Simulation summary

formula & case & theory & remark & thermodynamic energy threshold E$_{thr}$ at 0 K [eV] \\
\hline
the gas-phase ion-pair formation e⁻ + hmds → (CH3)2SiNSi(CH3)3⁺ + CH3⁻ + e⁻ & parent molecule: bis(trimethylsilyl)aminyl radical & PBE0-D3(BJ)//ωB97X-D3(BJ) & not checked against measurements & 9.33 \\
gas-phase dissociative ionization e⁻ + Al(tBu)Cl2 → AlCl2⁺ + tBu + 2 e⁻ & - & r2SCAN-D4//ωB97X-D3(BJ) & not checked against measurements & 10.60 \\
the gas-phase dissociative electron attachment e⁻ + AsOBr3 → AsBr3⁻ + O & - & ωB97M-V//ωB97X-D3(BJ) & not checked against measurements & 0.90 \\
gas-phase dissociative ionization e⁻ + NEtMe2 → NMe2⁺ + C2H5 + 2 e⁻ & parent molecule: ethyldimethylamine & CCSD(T)//ωB97X-D3(BJ) & a ground state's spin is unsure; the ion is taken intact, though it has a lower isomer & 12.25 \\
gas-phase dissociative electron attachment e⁻ + Te(OH)(OMe) → Te(OH) + OCH3⁻ & - & PBE0-D3(BJ)//ωB97X-D3(BJ) & not checked against measurements & 0.83 \\
the gas-phase ion-pair formation e⁻ + CF3CH=CHCF3 → CF3CHCHCF2⁺ + F⁻ + e⁻ & parent molecule: (E)-1,1,1,4,4,4-hexafluoro-2-butene & r2SCAN-D4//ωB97X-D3(BJ) & not checked against measurements & 9.58 \\
gas-phase dissociative ionization e⁻ + As(NMe2)3 → As(NMe2)2⁺ + NMe2 + 2 e⁻ & - & B2GP-PLYP-D3(BJ)//ωB97X-D3(BJ) & not checked against measurements & 8.18 \\
gas-phase dissociative electron attachment e⁻ + Al(OMe) → Al + OCH3⁻ & - & r2SCAN-D4//ωB97X-D3(BJ) & not checked against measurements & 3.42 \\
gas-phase electron-impact dissociative ionization B(OH$_{2}$) + e⁻ → H$_{2}$O⁺ + B + 2e⁻ & - & PBE0-D3(BJ)//ωB97X-D3(BJ) & not checked against measurements; the neutral has a lower form & 12.76 \\
the gas-phase dissociative ionization e⁻ + CCl2BrI → CCl2I + Br⁺ + 2 e⁻ & - & r2SCAN-D4//ωB97X-D3(BJ) & - & 13.86 \\
gas-phase dissociative ionization e⁻ + AlEtCl → AlEt + Cl⁺ + 2 e⁻ & - & ωB97M-V//ωB97X-D3(BJ) & not checked against measurements & 16.56 \\
gas-phase dissociative ionization e⁻ + SiH2F(NsBu2) → SiHF(NsBu2) + H⁺ + 2 e⁻ & - & PBE0-D3(BJ)//ωB97X-D3(BJ) & not checked against measurements & 17.45 \\
dissociative electron ionisation of an isolated CoI(CO) molecule into CoI⁺, neutral CO and 2 outgoing electrons & - & CCSD(T)//ωB97X-D3(BJ) & not checked against measurements & 10.14 \\
O⁻ production by DEA to gas-phase InOBr with InBr as the neutral fragment & - & PBE0-D3(BJ)//ωB97X-D3(BJ) & not checked against measurements & 0.75 \\
Br-atom loss on electron ionization of gaseous NClBr$_{2}$ (products: NClBr⁺ + Br + 2 e⁻) & - & CCSD(T)//ωB97X-D3(BJ) & not checked against measurements & 10.86 \\
gas-phase dissociative electron attachment e⁻ + ReMe4 → ReMe3 + CH3⁻ & - & CCSD(T)//ωB97X-D3(BJ) & not checked against measurements & 2.60 \\
formation of the WF$_{4}$(AsH$_{3}$)⁺/O⁻ ion pair in electron collisions with free WOF$_{4}$(AsH$_{3}$) molecules & - & PBE0-D3(BJ)//ωB97X-D3(BJ) & not checked against measurements & 13.27 \\
dissociative ionization of gaseous CHF$_{2}$CF$_{2}$CHF$_{2}$ into CHF$_{2}$CF$_{2}$CF$_{2}$ + H⁺ + 2 e⁻ by electron impact & parent molecule: 1,1,2,2,3,3-hexafluoropropane & r2SCAN-D4//ωB97X-D3(BJ) & - & 17.70 \\
the gas-phase dissociative electron attachment e⁻ + SiF3(SMe) → SiF2(SMe)⁻ + F & - & ωB97M-V//ωB97X-D3(BJ) & not checked against measurements & 4.54 \\
gas-phase dissociative ionization e⁻ + Hf(OEt) → Hf⁺ + OEt + 2 e⁻ & - & PBE0-D3(BJ)//ωB97X-D3(BJ) & not checked against measurements; an atom's spin-orbit lowering may be too small; a structure keeps a stray imaginary mode & 11.64 \\
gas-phase dissociative ionization e⁻ + n-Si4H10 → SiH3SiH2SiH2 + SiH3⁺ + 2 e⁻ & parent molecule: tetrasilane & B2GP-PLYP-D3(BJ)//ωB97X-D3(BJ) & not checked against measurements & 11.15 \\
gas-phase dissociative electron attachment e⁻ + PtHMe3 → PtHMe2⁻ + CH3 & - & r2SCAN-D4//ωB97X-D3(BJ) & not checked against measurements & -0.16 \\
electron-impact fragmentation of CoCl$_{2}$(PH$_{3}$) gas into the anion CoCl$_{2}$⁻ and the cation PH$_{3}$⁺ & - & ωB97M-V//ωB97X-D3(BJ) & not checked against measurements & 7.94 \\
dissociative attachment of a free electron to IrCl(PF3)2 (gas phase, products Ir(PF3)2⁻ and Cl) & - & B2GP-PLYP-D3(BJ)//ωB97X-D3(BJ) & not checked against measurements & 1.52 \\
Br-atom loss on electron ionization of gaseous AsBr$_{2}$ (products: AsBr⁺ + Br + 2 e⁻) & - & CCSD(T)//ωB97X-D3(BJ) & not checked against measurements & 11.23 \\
the gas-phase ion-pair formation e⁻ + OsI4 → OsI3⁺ + I⁻ + e⁻ & - & r2SCAN-D4//ωB97X-D3(BJ) & not checked against measurements & 7.05 \\
gas-phase EI fragmentation ZnCl(OAc) + e⁻ → [OAc]⁺ (rearrangement ion) + ZnCl + 2e⁻ & - & r2SCAN-D4//ωB97X-D3(BJ) & not checked against measurements & 12.03 \\
gas-phase dissociative electron attachment e⁻ + SeMe(iPr) → SeMe + iPr⁻ & - & ωB97M-V//ωB97X-D3(BJ) & not checked against measurements & 2.76 \\
the gas-phase dissociative electron attachment e⁻ + BH(OtBu) → BH⁻ + OtBu & - & r2SCAN-D4//ωB97X-D3(BJ) & not checked against measurements & 4.95 \\
the gas-phase dissociative ionization e⁻ + BCl2(NMe3) → BCl(NMe3) + Cl⁺ + 2 e⁻ & - & PBE0-D3(BJ)//ωB97X-D3(BJ) & not checked against measurements & 17.58 \\
gas-phase dissociative electron attachment e⁻ + AsH(OMe) → As(OMe)⁻ + H & - & r2SCAN-D4//ωB97X-D3(BJ) & not checked against measurements & 1.98 \\
the gas-phase dissociative ionization e⁻ + MoCp(CO)2 → Mo(CO)2⁺ + Cp + 2 e⁻ & - & ωB97M-V//ωB97X-D3(BJ) & not checked against measurements & 11.10 \\